Simulation summary

According to PBEsol on r2SCAN+rVV10 geometries, an isolated slab with 6 metal-atom layers built from bulk ferroelectric Pca21 HfO$_2$ in the (100) orientation (polar axis c, 1×2 cell, bare, 1 Al for Hf and 1 F for O per 51 Å² cell, dopants in the second cation layer) (remark: the same calculation in r2SCAN+rVV10 missed its lab check; includes a lasting rearrangement of the host; the doped film is only metastable with the dopants in the middle; includes a rearrangement of a face with the dopants in the middle) has a segregation energy from the film's middle (negative if favorable) of -0.569 eV per Al.
According to r2SCAN+rVV10, a free-standing (110) film of 6 cation layers cut from rutile (P42/mnm) TiO2 (2×1 cell, bare, doped with 1 Al for Ti and 1 interstitial H per 38 Å² cell, dopants in the second cation layer) (remark: this method missed its lab check) has a segregation energy from the film's middle (negative if favorable) of -0.173 eV per Al.